Calculated properties

TaNbO5 in P21/m, (010) surface, 3.8 Å film | GGA-PBE | CBM depth below vacuum: 4.1 eV
AlB2-type TaB2 in P6/mmm, (11-20) surface, 4.6 Å film | GGA-PBEsol | electron work function: 5.2 eV [lab value: TaB2 (P6/mmm): work function = 4.09 eV (298 K)]
Zr2PtNiSn2 in R3m, neutral Ni interstitial, 24-atom cell, from the pure elements | WC (remark: doubtful: it includes the strain energy of another functional's geometry) | ΔE_f: 0.6 eV
MoAlGe in P3212 | LDA (remark: doubtful: it includes the strain energy of another functional's geometry) | formation energy: -0.3 eV per atom
Al2NiRu(110) surface in P4/mmm, No. 123, 8.4 Å film | GGA-PBEsol | electronic DOS in a window of about ±0.2 eV centered on the Fermi energy: 0.544 states/eV per atom
Hf2CN in P4/mmm, neutral Hf vacancy (next to 2 C and 4 N), 32-atom cell, from the pure elements | GGA-PBE (remark: doubtful: it includes the strain energy of another functional's geometry) | ΔE_f: 4.3 eV
LuScGeSiO7 in P1 | MACE-MPA-0 (machine-learned potential) | G_VRH: 59.65 GPa | Young's modulus (Voigt–Reuss–Hill average): 157.4 GPa | maximum zone-centre vibrational frequency of the computational cell: 980.0 1/cm | mixing energy relative to Sc2GeSiO7 and Lu2GeSiO7 in the Cm structure: -0.874 meV/atom | Hill-averaged Poisson ratio: 0.320 | isotropic aggregate V_P: 6.624 km s⁻¹
C2HfSi in P3m1, No. 156 | MACE-MPA-0+D3(BJ) (machine-learned potential) | V/N: 13 Å³/atom